{"compound": "Nb14WGa", "space_group": "P4/mmm, tetragonal", "method": "r²SCAN", "resistivity times mean free path along worst axis [×10⁻¹⁶ Ω m²]": 7.84}
{"compound": "In3P", "space_group": "R-3m, rhombohedral", "method": "r2SCAN+rVV10", "shear modulus [GPa]": 28.8, "Young's modulus [GPa]": 73.1, "Poisson ratio": 0.27, "density [g/cm³]": 6.46, "hydrostatic bulk modulus [GPa]": 52.5, "universal anisotropy index": 0.64}
{"compound": "MgInBr3", "space_group": "Pnma, orthorhombic", "method": "r2SCAN+rVV10", "nearest neighbours (Mg–Br) [Å]": 2.60, "nearest neighbours (In–Br) [Å]": 3.17}
{"compound": "Nb2Ru5B2Sb", "space_group": "P4/mbm, tetragonal", "method": "r²SCAN", "mean Bader charge (Nb) [e]": 1.34, "mean Bader charge (Ru) [e]": -0.51, "mean Bader charge (B) [e]": -0.25, "mean Bader charge (Sb) [e]": 0.39}